Within ωB97M-V//ωB97X-D3(BJ), gaseous SnMeCl3 (name: trichloro(methyl)tin) is found to have a Cl 3p character of the orbital vacated on vertical ionization of 59 %, a C 2p character of the orbital vacated on vertical ionization of 32 % and a root-mean-square orbital radius r_rms of the electron removed by vertical ionization of 2.4 Å. gaseous WHCl5 (name: pentachlorohydridotungsten) was studied in ωB97M-V//ωB97X-D3(BJ), where its Cl 3p character of the orbital vacated on vertical ionization equals 68 %, its H 1s character of the orbital vacated on vertical ionization equals 16 %, its W 5d character of the orbital vacated on vertical ionization equals 14 % and its root-mean-square orbital radius r_rms of the electron removed by vertical ionization equals 2.2 Å. Within ωB97M-V//ωB97X-D3(BJ), gaseous YFCl2 (name: dichlorofluoroyttrium) is found to have a Cl 3p character of the orbital vacated on vertical ionization of 98 % and a root-mean-square orbital radius r_rms of the electron removed by vertical ionization of 2.4 Å. gaseous SnCl3(OAc) (name: (acetato)trichlorotin) was studied in ωB97M-V//ωB97X-D3(BJ), where its Cl 3p character of the orbital vacated on vertical ionization equals 99 % and its root-mean-square orbital radius r_rms of the electron removed by vertical ionization equals 2.0 Å. Within ωB97M-V//ωB97X-D3(BJ), gaseous MoF4Cl2 (name: dichlorotetrafluoromolybdenum) is found to have a Cl 3p character of the orbital vacated on vertical ionization of 87 %, a F 2p character of the orbital vacated on vertical ionization of 10 % and a root-mean-square orbital radius r_rms of the electron removed by vertical ionization of 1.4 Å. gaseous SiH2Cl2 (name: dichlorosilane (DCS)) was studied in ωB97M-V//ωB97X-D3(BJ), where its Cl 3p character of the orbital vacated on vertical ionization equals 63 %, its H 1s character of the orbital vacated on vertical ionization equals 32 % and its root-mean-square orbital radius r_rms of the electron removed by vertical ionization equals 2.0 Å. Within ωB97M-V//ωB97X-D3(BJ), gaseous CrO2Cl2 (name: dichlorodioxochromium) is found to have a Cl 3p character of the orbital vacated on vertical ionization of 92 %, an O 2p character of the orbital vacated on vertical ionization of 8 % and a root-mean-square orbital radius r_rms of the electron removed by vertical ionization of 2.1 Å. gaseous AgCl(PH3) (name: chloro(phosphine)silver) was studied in ωB97M-V//ωB97X-D3(BJ), where its Cl 3p character of the orbital vacated on vertical ionization equals 91 %, its Ag 4d character of the orbital vacated on vertical ionization equals 7 % and its root-mean-square orbital radius r_rms of the electron removed by vertical ionization equals 1.4 Å. gaseous AsCl2(OtBu) (name: (tert-butoxy)dichloroarsine) was studied in ωB97M-V//ωB97X-D3(BJ), where its Cl 3p character of the orbital vacated on vertical ionization equals 47 %, its As 4p character of the orbital vacated on vertical ionization equals 20 %, its As 4s character of the orbital vacated on vertical ionization equals 14 %, its O 2p character of the orbital vacated on vertical ionization equals 10 %, its C 2p character of the orbital vacated on vertical ionization equals 6 % and its root-mean-square orbital radius r_rms of the electron removed by vertical ionization equals 2.2 Å. gaseous CH2ClCH2Cl (name: 1,2-dichloroethane) was studied in ωB97M-V//ωB97X-D3(BJ), where its Cl 3p character of the orbital vacated on vertical ionization equals 83 %, its C 2p character of the orbital vacated on vertical ionization equals 12 % and its root-mean-square orbital radius r_rms of the electron removed by vertical ionization equals 2.3 Å. gaseous ScCl3(OH2) (name: aquatrichloroscandium) was studied in ωB97M-V//ωB97X-D3(BJ), where its Cl 3p character of the orbital vacated on vertical ionization equals 100 % and its root-mean-square orbital radius r_rms of the electron removed by vertical ionization equals 2.5 Å. Within ωB97M-V//ωB97X-D3(BJ), gaseous GeCl2(PMe3) (name: dichloro(trimethylphosphine)germanium) is found to have a Cl 3p character of the orbital vacated on vertical ionization of 29 %, a Ge 4p character of the orbital vacated on vertical ionization of 26 %, a Ge 4s character of the orbital vacated on vertical ionization of 22 %, a P 3p character of the orbital vacated on vertical ionization of 12 %, a C 2p character of the orbital vacated on vertical ionization of 4 % and a root-mean-square orbital radius r_rms of the electron removed by vertical ionization of 2.1 Å. gaseous TiCl3(OH) (name: trichloro(hydroxo)titanium) was studied in ωB97M-V//ωB97X-D3(BJ), where its Cl 3p character of the orbital vacated on vertical ionization equals 100 % and its root-mean-square orbital radius r_rms of the electron removed by vertical ionization equals 2.3 Å. Within ωB97M-V//ωB97X-D3(BJ), gaseous InCl3(OH2) (name: aquatrichloroindium) is found to have a Cl 3p character of the orbital vacated on vertical ionization of 99 % and a root-mean-square orbital radius r_rms of the electron removed by vertical ionization of 1.8 Å. Within ωB97M-V//ωB97X-D3(BJ), gaseous WF4Cl2 (name: dichlorotetrafluorotungsten) is found to have a Cl 3p character of the orbital vacated on vertical ionization of 87 %, a F 2p character of the orbital vacated on vertical ionization of 9 % and a root-mean-square orbital radius r_rms of the electron removed by vertical ionization of 1.4 Å. Within ωB97M-V//ωB97X-D3(BJ), gaseous ScCl3(PH3) (name: trichloro(phosphine)scandium) is found to have a Cl 3p character of the orbital vacated on vertical ionization of 100 % and a root-mean-square orbital radius r_rms of the electron removed by vertical ionization of 2.5 Å.